DFT results

| Compound | Space group | Case | Functional | Remark | A<sub>iso</sub>(⁶⁹Ga) [MHz] | Dipolar hyperfine coupling T(⁶⁹Ga) (A∥ = A<sub>iso</sub> + 2T) [MHz] |
|---|---|---|---|---|---|---|
| GaN | - | Li atom occupying a Ga lattice site, charge -1, spin 1/2, about C3v symmetry, nucleus: Ga with 4 N at 1.93 to 1.96 Å, 1.94 Å from the atom with the most spin, mean of 3 alike | r2SCAN on HSE06 geometries | the isotropic part lacks core polarization; in a test radical the isotropic part was over 25% off the all-electron value | -91.8 | -0.22 |
| InGaZnO4 | P2/m | Sn on Ga's site next to a vacancy of Zn, Ga and Zn ordered in rows, charge 0, spin 1/2, about C1 symmetry, nucleus: Ga with 5 O at 1.86 to 2.18 Å, 4.46 Å from the atom with the most spin | DD-PBE0 on HSE06 geometries | this charge is never the stable one; the isotropic part lacks core polarization | -5.91 | 0.38 |
| AsGa | - | Ga-on-As antisite defect, charge +1, spin 3/2, about Td symmetry, nucleus: Ga with 4 As at 2.45 to 2.46 Å, 4.72 Å from the atom with the most spin, mean of 12 alike | PBEsol on HSE06 geometries | the ground state is unsure; the isotropic part lacks core polarization | -3.12 | -0.11 |
| monoclinic Ga<sub>2</sub>O<sub>3</sub> | - | Na atom occupying a Ga lattice site, charge -1, spin 1/2, on the Ga site with 6 O at a mean 2.00 Å, about C1 symmetry, nucleus: Ga with 4 O at 1.83 to 1.85 Å, 3.16 Å from the atom with the most spin | PBEsol on HSE06 geometries | the isotropic part lacks core polarization | -11.9 | 0.39 |
| tetragonal rutile O<sub>2</sub>Sn | - | Ga atom occupying a Sn lattice site, charge 0, spin 1/2, about C2v symmetry, nucleus: Ga with 6 O at 1.90 to 2.20 Å, part of the defect, 2.2 Å from the atom with the most spin | PBEsol on HSE06 geometries | the isotropic part lacks core polarization | -34.4 | 0.22 |